DFT results

r2SCAN predicts that Cu at the Σ19 (331)[1-10] symmetric tilt grain boundary in fcc Al (interstitial, 2.88 solute atoms per nm²) has a shortest Cu–Al interatomic distance of 2.37 angstrom and an extra boundary-normal displacement of the grains compared with the clean boundary (positive = expansion) of 0.26 angstrom.